| Compound | Symmetry | Case | Functional | Ionization energy [eV] |
|---|---|---|---|---|
| YScN2 | I41/amd | (110) surface, 6.6 Å film | HSEsol | 3.62 |